Compound, Symmetry, Functional, Formation energy [eV/atom]
Ca3Pd2Au7, R-3m, DFT-r2SCAN, -0.60